RbLuOS(11$\bar{2}$0) surface (R3m), 3.7-Å-thick slab / DFT (PBEsol) / ionization potential 4.57 eV
AlTaO$_4$(110) surface (I4$_1$md), 4.6-Å-thick slab / DFT (PBEsol) / ionization potential 8.03 eV
Zn2PI (P3m1), (11-20) surface, 8.1 Å film / DFT (PBEsol) / ionization potential 5.40 eV
ordered Mg$_{0.5}$Zn$_{0.5}$O(11$\bar{2}$0) surface (R3m), 4.9-Å-thick slab / PBEsol+D3 / ionization potential 5.39 eV
BiSbTe$_3$, 2D slab / DFT (PBE) / ionization potential 5.08 eV
ordered Ga$_{0.5}$Sc$_{0.5}$N(11$\bar{2}$0) surface (R3m), 9.9-Å-thick slab / r2SCAN meta-GGA / ionization potential 4.36 eV
SnGe (P63mc), (10-10) surface, 3.7 Å film, hydrogen-capped / DFT-LDA / ionization potential 4.97 eV
ordered Hg$_{0.5}$Zn$_{0.5}$S(11$\bar{2}$0) surface (R3m), 6.0-Å-thick slab / PBE+D3(BJ) / ionization potential 5.93 eV
ordered ZnS$_{0.4}$Se$_{0.4}$Te$_{0.2}$(100) surface (Imm2), 4.0-Å-thick slab / DFT (PBEsol) / ionization potential 5.17 eV
HfSiSe (P4/nmm), (100) surface, 7.1 Å film / revPBE / ionization potential 5.01 eV
aragonite-type PbCO$_3$(010) surface, 7.9-Å-thick slab / SCAN / ionization potential 7.15 eV
LaAlO3 (I4/mcm), (100) surface, 8.1 Å film / DFT-LDA / ionization potential 6.46 eV
GeSc$_2$SeTe$_3$(010) surface (Imm2), 8.7-Å-thick slab / DFT-LDA / ionization potential 4.72 eV
GaS (R-3m), sheet, 3 layers / r2SCAN+rVV10 / ionization potential 6.03 eV; vs experiment: GaS (P63/mmc): ionisation energy 6.5 eV
Hg2ZnTe3, (010) film, about 13 Å thick ({110} on the underlying cubic axes) / RPBE+D3 / ionization potential 4.77 eV
Nb2SeS3Br4 (Cm), sheet, 1 layer / HSE06@PBE / ionization potential 5.90 eV